Calculated properties

| Compound | Case | Functional | Remark | Relative stacking energy, referenced to AcB CbA [meV per unit cell] | Spacing of the atomic planes bounding the van der Waals gap [Å] |
|---|---|---|---|---|---|
| bilayer of SnSSe (S-Sn-Se from the bottom) on SnSSe (Se-Sn-S from the bottom) in AcB BaC stacking | sites labeled bottom to top, uppercase for anions and lowercase for cations | optB86b-vdW | not checked against measurements; sensitive to the choice of valence shells | 72.60 | 3.661 |